At the DFT (r2SCAN) level, BaMo2O4 (space group I41/amd) (on the lattice of CaMo2O4) (remark: without LO-TO splitting) shows a top zone-centre optical mode of 702 cm^-1.